SrCaAgMg (space group P-1), 2 + 2 superlattice; r2SCAN+D3(BJ); heat of formation: -0.1 eV atom⁻¹